[r2SCAN+rVV10] Ru(0001), with a quarter layer of O in hcp hollows (2×2), band of the up-and-down vibration of H bonded to three Ru (2 modes per cell) at the reacting site after the step H2 → H* + H* (H2 dissociates at a bond to H), 1.0 nm² cell (remark: such values missed their lab check in r2SCAN+rVV10; the product may have lower forms): harmonic wavenumber (intensity-weighted mean) = 1190 cm-1, harmonic wavenumber with D in place of H = 842 cm-1
[r2SCAN+rVV10] hydroxylated wurtzite ZnO(10-10), with 3.0 terminal OH, 3.0 bridging OH and 3.0 H2O per nm², band of the Zn-O stretch of OH2 bonded to Zn (mixed with the antisymmetric Zn-O stretch of OH bonded to three Zn; 4 modes per cell), 1.3 nm² cell (remark: such values missed their lab check in r2SCAN+rVV10): harmonic wavenumber (intensity-weighted mean) = 390 cm-1, harmonic wavenumber with D in place of H = 381 cm-1
[GGA-PBEsol] hydroxylated monoclinic ZrO2(001), with 7.5 bridging OH per nm², band of the O-H stretch of OH bonded to Mo and two Zr (one mode per cell) at the reacting site after the step O-H* + MoO2Cl2 → O-MoO2Cl* + HCl, 1.1 nm² cell (remark: such values missed their lab check in r2SCAN+rVV10; the product may have lower forms): harmonic wavenumber = 3640 cm-1
[PBEsol at r2SCAN's lattice] CaF2 (Fm-3m), Na on Ca's site next to interstitial H, charge 0, C2v symmetry, local vibrational mode: the highest of 4, an asymmetric F-H-F stretch: harmonic wavenumber = 1745 cm-1